Simulation summary

Crystal & Case & Theory & Remark & Result \\
\hline
amorphous In-Ga oxide (In:Ga = 1:2) & Ga atom (bonded to 4 O at 1.85 to 1.88 Å), defect-free, quenched sample 2 & r²SCAN & such values missed their lab check; a learned potential made the glass & quadrupole coupling C_Q of ⁷¹Ga 9.6 MHz; field-gradient asymmetry η 0.73 \\
amorphous InGaZnO4 with a low mass density of 4.75 g cm⁻³ & Ga atom (bonded to 4 O; 3.26 Å from the defect) at interstitial H (charge +1; as a hydroxyl; nearest metals Zn at 2.4 Å, In at 2.5 Å, Zn at 2.6 Å, Ga at 3.3 Å and Ga at 3.7 Å) & LAK on r²SCAN geometries & such values missed their lab check; a learned potential made the glass & quadrupole coupling C_Q of ⁷¹Ga 21.5 MHz \\
a-InGaZnO (In:Ga:Zn = 1:1:2) & Ga atom (bonded to 4 O at 1.80 to 1.89 Å), no defects, quench #3 & LAK on r²SCAN geometries & such values missed their lab check; a learned potential made the glass & quadrupole coupling C_Q of ⁷¹Ga 16.4 MHz \\
amorphous Ga2O3 & Ga atom (bonded to 4 O at 1.83 to 1.89 Å) (the lower in coupling of 2 such), defect-free, quenched sample 2 & HSE06 on r²SCAN geometries & such values missed their lab check; a learned potential made the glass & quadrupole coupling C_Q of ⁷¹Ga 12.2 MHz \\
a-InGaZnO (In:Ga:Zn = 2:2:1) & Ga atom (bonded to 4 O; 3.27 Å from the defect) at interstitial H (charge +1; as a hydroxyl; nearest metals Ga at 2.4 Å, In at 2.6 Å, In at 2.7 Å, In at 3.0 Å and Ga at 3.3 Å) & LAK on r²SCAN geometries & such values missed their lab check; a learned potential made the glass; includes a lasting rearrangement of the glass & quadrupole coupling C_Q of ⁷¹Ga 14.5 MHz \\
amorphous In-Ga-Zn oxide (In:Ga:Zn = 1:3:2) & Ga atom (neighbours O at 1.77, 1.80 and 1.81 Å; nearest metal Ga at 2.83 Å; 2.32 Å from the defect) at an O vacancy (charge +2; the missing O was bonded to 2 Ga and 1 Zn; nearest metals Ga at 2.3 Å, Zn at 2.7 Å, Ga at 3.2 Å, Ga at 3.4 Å and Zn at 3.5 Å) & HSE06 on r²SCAN geometries & such values missed their lab check; a learned potential made the glass & quadrupole coupling C_Q of ⁷¹Ga 65.6 MHz; field-gradient asymmetry η 0.23 \\
amorphous In-Ga-Zn oxide (In:Ga:Zn = 2:1:2) & Ga atom (bonded to 4 O; 3.14 Å from the defect) at an O vacancy (charge +2; the missing O was bonded to 2 In and 1 Zn; nearest metals In at 2.3 Å, In at 2.4 Å, Zn at 2.8 Å, In at 2.8 Å and In at 3.1 Å) & LAK on r²SCAN geometries & such values missed their lab check; a learned potential made the glass & quadrupole coupling C_Q of ⁷¹Ga -9.8 MHz \\
amorphous gallium zinc oxide with an atomic Ga:Zn ratio of 5:1 & Ga atom (bonded to 4 O; to 5 O without the defect; 2.84 Å from the defect) at an O vacancy (charge +2; the missing O was bonded to 3 Ga; nearest metals Ga at 2.3 Å, Ga at 2.3 Å, Ga at 2.6 Å, Ga at 2.8 Å and Ga at 3.5 Å) & r²SCAN & such values missed their lab check; a learned potential made the glass & quadrupole coupling C_Q of ⁷¹Ga 18.2 MHz; field-gradient asymmetry η 0.68 \\
a-InGaZnO (In:Ga:Zn = 4:2:3) & Ga atom (bonded to 4 O; 3.61 Å from the defect) at interstitial H (charge -1; as H on metal; nearest metals In at 1.8 Å, In at 2.2 Å, Zn at 2.4 Å, In at 2.5 Å and In at 3.1 Å) & HSE06 on r²SCAN geometries & such values missed their lab check; a learned potential made the glass; usually not the lowest form at this charge & quadrupole coupling C_Q of ⁷¹Ga 16.0 MHz \\
amorphous In-Ga-Zn oxide (In:Ga:Zn = 1:4:1) & Ga atom (bonded to 4 O at 1.81 to 1.89 Å) (the lower in coupling of 2 such), defect-free, quenched sample 2 & r²SCAN with semicore states & such values missed their lab check; a learned potential made the glass & quadrupole coupling C_Q of ⁷¹Ga -15.0 MHz \\
amorphous In-Ga oxide (In:Ga = 3:1) & Ga atom (bonded to 5 O; 3.42 Å from the defect) at an O vacancy holding two H (charge 0; as two H on metals; the missing O was bonded to 1 In and 2 Ga; nearest metals Ga at 1.8 Å, In at 2.2 Å, Ga at 2.5 Å, Ga at 2.9 Å and Ga at 3.5 Å) & HSE06 on r²SCAN geometries & such values missed their lab check; a learned potential made the glass & quadrupole coupling C_Q of ⁷¹Ga -12.6 MHz \\
a-InGaZnO (In:Ga:Zn = 1:2:1) & Ga atom (bonded to 4 O; 3.86 Å from the defect) at interstitial H (charge -1; as a hydroxyl; nearest metals Ga at 2.4 Å, In at 2.5 Å, Ga at 3.0 Å, In at 3.3 Å and Ga at 3.3 Å) & r²SCAN & such values missed their lab check; a learned potential made the glass; metals trap two of the electrons, and in HSE06 such forms are almost never as stable as charge +1; includes a lasting rearrangement of the glass & quadrupole coupling C_Q of ⁷¹Ga 18.8 MHz; field-gradient asymmetry η 0.45 \\
amorphous gallium zinc oxide with an atomic Ga:Zn ratio of 2:1 & Ga atom (bonded to 4 O; 4.00 Å from the defect) at an O vacancy (charge 0; the missing O was bonded to 3 Ga; nearest metals Ga at 1.4 Å, Ga at 1.6 Å, Ga at 2.3 Å, Ga at 3.4 Å and Zn at 3.4 Å) & r²SCAN & such values missed their lab check; a learned potential made the glass & quadrupole coupling C_Q of ⁷¹Ga -9.4 MHz; field-gradient asymmetry η 0.77 \\
amorphous indium gallium oxide with an atomic In:Ga ratio of 1:1 & Ga atom (bonded to 4 O; 2.99 Å from the defect) at an O vacancy holding one H (charge +1; as H on metal; the missing O was bonded to 1 In and 2 Ga; nearest metals Ga at 1.8 Å, In at 2.0 Å, Ga at 2.7 Å, Ga at 3.0 Å and In at 3.2 Å) & LAK on r²SCAN geometries & such values missed their lab check; a learned potential made the glass & quadrupole coupling C_Q of ⁷¹Ga 10.0 MHz \\
a-InGaZnO (In:Ga:Zn = 2:3:1) & Ga atom (bonded to 4 O; 2.88 Å from the defect) at an O vacancy holding one H (charge +1; as H on metal; the missing O was bonded to 1 In and 2 Ga; nearest metals Ga at 1.7 Å, In at 2.0 Å, Ga at 2.8 Å, Ga at 2.9 Å and Ga at 3.3 Å) & HSE06 on r²SCAN geometries & such values missed their lab check; a learned potential made the glass & quadrupole coupling C_Q of ⁷¹Ga -16.8 MHz \\